[non-spin-polarized r2SCAN+rVV10//rev-vdW-DF2] the reaction Ti(CH3CH(CH2)O)* → Ti* + CH3CH(CH2)O* on C54-TiSi2(131) (remark: the same calculation in rev-vdW-DF2 missed its lab check; these minima needn't be the lowest): forward energy barrier measured from the nearest reactant-side minimum along the reaction path = 0.509 eV, reverse activation energy relative to the adjacent product-side local minimum = 0.419 eV
[non-spin-polarized r2SCAN+rVV10//rev-vdW-DF2] reaction CH2C(CH2)NH* → CH2C(CH2)N* + H* on η2-CuAl(001) (remark: the same calculation in rev-vdW-DF2 missed its lab check; these minima needn't be the lowest): forward energy barrier measured from the nearest reactant-side minimum along the reaction path = 1.822 eV, reverse activation energy relative to the adjacent product-side local minimum = 0.839 eV
[non-spin-polarized r2SCAN+rVV10//rev-vdW-DF2] the reaction CHCHCCHCHCHCC* → CHCCHCHCHCC* + CH* on Rh(100) (remark: the same calculation in rev-vdW-DF2 missed its lab check; these minima needn't be the lowest): forward energy barrier measured from the nearest reactant-side minimum along the reaction path = 0.891 eV, reverse activation energy relative to the adjacent product-side local minimum = 1.187 eV